Simulation summary

Within optB88-vdW, YScAlN3 in P3m1 is found to have an electron effective mass m* of 0.30 m_e.
Within GGA-PBE, SnGeSe2 in Pmn21 (remark: doubtful) is found to have an electron effective mass m* of 0.22 m_e.
Within GGA-PBEsol, Pb2ZrSnO6 in No. 99 (-0.75% biaxial strain parallel to (100)) is found to have an electron effective mass m* of 0.35 m_e.
Within r²SCAN, B4N3P in No. 8 (shear strain of +3.6% between the [010] and [100] directions) (remark: doubtful) is found to have an electron effective mass m* of 0.54 m_e.
Within DFT-LDA, alpha-TiNBr in Pmmn (-0.75% biaxial strain in the (001) plane) (remark: doubtful) is found to have an electron effective mass m* of 0.23 m_e.
Within GGA-PBEsol, Ba2LaVO6 in No. 12 (remark: doubtful) is found to have an electron effective mass m* of 0.97 m_e.
When BaTiO3 (phase not stated) is measured, the electron mass is 10 m_e (smallest effective mass, slightly oxygen-deficient). Within revPBE, cubic BaTiO3 in Pm-3m is found to have an electron effective mass m* of 0.63 m_e.
Within GGA-PBE, Ag2PbGeSe4 in No. 82 (ε_[110] = +1%, uniaxial) (remark: doubtful) is found to have an electron effective mass m* of 0.45 m_e.